Computed values

cubic Cu3S4 in No. 227 by WC => density of states within about 0.4 eV of the Fermi level 0.795 states/eV per atom
monoclinic ordered W0.75Mo0.25Si2 in No. 12, -3% isotropic strain within the (010) plane by PBEsol => density of states within about 0.4 eV of the Fermi level 0.102 states/eV per atom, energy relative to the unstrained cell 49.70 meV/atom, mean in-plane stress, positive in tension -21.19 GPa
monoclinic AgCu5Sn2 in No. 6, +1% isotropic strain within the (100) plane by optB88-vdW => density of states within about 0.4 eV of the Fermi level 0.255 states/eV per atom
NbW2CN2 in P3m1 by LAK => density of states within about 0.4 eV of the Fermi level 0.498 states/eV per atom
tetragonal Ba2CaTa3O9 in No. 123, with the lattice vectors of Sr2CaTa3O9 by PW91 (remark: doubtful) => density of states within about 0.4 eV of the Fermi level 0.218 states/eV per atom
rhombohedral TaCo3 in No. 166, +1.5% uniaxial deformation along [0001] by PBE => density of states within about 0.4 eV of the Fermi level 1.140 states/eV per atom, energy relative to the unstrained cell 3.074 meV/atom, uniaxial stress, positive in tension 5.712 GPa
hexagonal ZrCo6Ge6 in No. 191, +1.6% isotropic strain within the (11-20) plane by PBEsol => density of states within about 0.4 eV of the Fermi level 0.734 states/eV per atom
trigonal Ga3B3N5As in No. 156 by LDA => density of states within about 0.4 eV of the Fermi level 0.117 states/eV per atom
monoclinic Pt7NiGe2Si6 in No. 6, -0.8% uniaxial deformation along [100] by PBE => density of states within about 0.4 eV of the Fermi level 0.258 states/eV per atom
Sn2Cu5Te7 in C2, -2% uniaxial strain along [001] by LDA => density of states within about 0.4 eV of the Fermi level 0.272 states/eV per atom
orthorhombic ordered Hf0.5Ti0.5CuGe in No. 63 by PBEsol => density of states within about 0.4 eV of the Fermi level 0.369 states/eV per atom, energy relative to the I4mm order 0.784 meV/atom
trigonal TiMo4Cr3N8 in No. 156 by r2SCAN => density of states within about 0.4 eV of the Fermi level 0.537 states/eV per atom
orthorhombic ordered Hf0.5Zr0.5NbO4 in No. 38 by SCAN => density of states within about 0.4 eV of the Fermi level 0.565 states/eV per atom
trigonal LiNbS2 in No. 156 by PBE => density of states within about 0.4 eV of the Fermi level 0.336 states/eV per atom
trigonal Ta2MoN3 in No. 143 by PBEsol => density of states within about 0.4 eV of the Fermi level 0.419 states/eV per atom
trigonal KBa2Bi3O9 in No. 164 by PBEsol => density of states within about 0.4 eV of the Fermi level 0.099 states/eV per atom
orthorhombic ordered W0.5Mo0.5As0.5P0.5 in No. 25, ε = +4.5% along [010], all other strain components zero by PBE => density of states within about 0.4 eV of the Fermi level 0.546 states/eV per atom, energy relative to the unstrained cell 36.38 meV/atom, uniaxial stress, positive in tension 16.01 GPa
hexagonal SbVSe4 in No. 187, spin-unpolarized by PBE+D3(BJ) => density of states within about 0.4 eV of the Fermi level 0.694 states/eV per atom, energy relative to the ferromagnetic start 77.60 meV per V atom
monoclinic ordered Ta1.6Nb0.4C in No. 12, +1.5% uniaxial deformation along [100] by r2SCAN => density of states within about 0.4 eV of the Fermi level 0.268 states/eV per atom
orthorhombic HfTa3O8 in No. 71 by r2SCAN => density of states within about 0.4 eV of the Fermi level 0.367 states/eV per atom
orthorhombic Pt2Ge in No. 62 by r2SCAN => density of states within about 0.4 eV of the Fermi level 0.236 states/eV per atom
VNb2TaO8 in Cmmm by r2SCAN => density of states within about 0.4 eV of the Fermi level 0.249 states/eV per atom, spin polarisation near the Fermi level 37.80 %, largest spin moment on one atom 2.174 μB
monoclinic W2Mo5CrN8 in No. 6, -1% uniaxial deformation along [010] by MS2 => density of states within about 0.4 eV of the Fermi level 0.386 states/eV per atom
hexagonal Zr6AlSiC4 in No. 187 by PBE => density of states within about 0.4 eV of the Fermi level 0.291 states/eV per atom